Calculated properties

crystal & space group & case & theory & remark & substitution energy [eV] \\
\hline
tetragonal thallium indium diselenide & I4/mcm, tetragonal & point defect Sn_In, sublattice concentration 1/8 & SevenNet-l3i5 (machine-learned potential) & - & 0.53 \\
Cd3S2Se & C2, monoclinic & point defect Te_Se, sublattice concentration 1/4 & MACE-MPA-0+D3(BJ) (machine-learned potential) & - & 0.64 \\
Sn2GeSiO8 & Pmmm, orthorhombic & point defect In_Sn (site 2 of 2), sublattice concentration 1/8 & PET-OMat-S+D3(BJ) (machine-learned potential) & - & 1.72 \\
Mg2SSe & P-4m2, tetragonal & point defect As_Se, sublattice concentration 1/8 & r²SCAN & - & 3.26 \\
tungsten & - & point defect Mo_W, sublattice concentration 1/32 & BLYP & doubtful: it includes the strain energy of another functional's geometry & 0.05 \\
Mg3ZnO4 & C2/m & Cu substituting for Zn, 1 in 4 & MACE-MPA-0 (machine-learned potential) & - & 2.05 \\
CaMn2Sb2 & P-3m1 & Pb substituting for Sb, 1 in 12 & GGA-PBEsol & doubtful: it includes the strain energy of another functional's geometry & 1.32 \\
TaMoCo4 & F-43m & Ru substituting for Co, 1 in 16 & GGA-PBEsol & - & 0.37 \\
sulvanite-type copper niobium selenide & - & point defect Re_Nb, sublattice concentration 1/4 & r²SCAN & - & 3.62 \\
W4MoN5 & P-6m2, hexagonal & point defect O_N (site 1 of 3), sublattice concentration 1/20 & r²SCAN & doubtful: the cells may differ in a second way, such as a distortion that only some of them made, so their differences needn't come from the stated change & -0.21 \\
HfZr2Ti2N5 & Cm, monoclinic & point defect C_N (next to 1 Hf, 1 Ti and 4 Zr), sublattice concentration 1/15 & r²SCAN & - & 1.60 \\
Mo2STe3 & P3m1, trigonal & point defect Bi_Te (site 3 of 3), sublattice concentration 1/12 & rVV10 & - & 0.85 \\
wurtzite H4NF & - & point defect S_N, sublattice concentration 1/6 & LDA & doubtful & 5.05 \\
Th2Sn3Bi3 & R-3m & Sb substituting for Sn, 1 in 12 & GGA-PBEsol & - & -0.02 \\
cadmium indate & I4_1/amd, tetragonal & point defect Al_Cd, sublattice concentration 1/4 & optB88-vdW & doubtful: it includes the strain energy of another functional's geometry & -3.24 \\
Sc3In2N5 & C2/m, monoclinic & point defect Zn_In, sublattice concentration 1/6 & LDA & doubtful: it includes the strain energy of another functional's geometry & 1.04 \\
SiGe & P3m1, trigonal & point defect P_Ge (site 1 of 3), sublattice concentration 1/12 & GGA-PBE & doubtful: it includes the strain energy of another functional's geometry & 0.27 \\
GeSi2C2Sn & P3m1 & N substituting for C (next to 4 Si), 1 in 8 & GGA-PBEsol & - & -1.55 \\
Cd5S2SeTe2 & Cm, monoclinic & point defect Cl_S (site 2 of 2), sublattice concentration 1/6 & LDA & doubtful: it includes the strain energy of another functional's geometry & 0.38 \\
SnSi3Ge4 & R3m, rhombohedral & point defect Ga_Si (site 1 of 3), sublattice concentration 1/12 & GGA-PBE & - & -0.22 \\
In6Ga6TeS2Se9 & P31m, trigonal & point defect Sb_Se (site 1 of 4), sublattice concentration 1/9 & PET-OMAD-S+D3(BJ) (machine-learned potential) & - & 1.88 \\
C15 ZrV2 & Fd-3m & Ta substituting for Zr, 1 in 8 & LAK & doubtful: it includes the strain energy of another functional's geometry & -0.62 \\
wurtzite zinc sulfide & - & point defect Br_S, sublattice concentration 1/18 & GGA-PBE & - & 1.91 \\
WMo3S5Se3 & Pm, monoclinic & point defect Cl_Se (next to 3 Mo), sublattice concentration 1/6 & PBE+D3(BJ) & - & 0.78 \\
Bi4Sb2Te9 & - & point defect Pb_Sb in a sheet, sublattice concentration 1/4 & PET-OMat-S+D3(BJ) (machine-learned potential) & - & -0.26 \\
GeBiSbTe4 & R3m, rhombohedral & point defect P_Te (next to 3 Bi), sublattice concentration 1/16 & rev-vdW-DF2 & - & 0.94 \\
thallium vanadium sulfide & I-43m, cubic & point defect I_S, sublattice concentration 1/16 & GGA-PBEsol & - & 0.69 \\
Ga2AlN2P & Cm, monoclinic & point defect Zn_Ga (site 2 of 4), sublattice concentration 1/8 & PET-OMat-S (machine-learned potential) & - & 0.49 \\
lithium fluoride & - & point defect O_F, sublattice concentration 1/27 & vdW-DF2 & - & 4.47 \\
CoNi2Si6 & P-3m1 & Mn substituting for Co, 1 in 4 & PET-OMat-S (machine-learned potential) & - & 1.00 \\
AgCuIn2Te4 & I-4, tetragonal & point defect Ge_In (site 1 of 2), sublattice concentration 1/8 & MACE-MPA-0 (machine-learned potential) & - & 1.04 \\
SnTiS4 & P-3m1, trigonal & point defect In_Ti, sublattice concentration 1/4 & LDA & doubtful: it includes the strain energy of another functional's geometry & 3.44 \\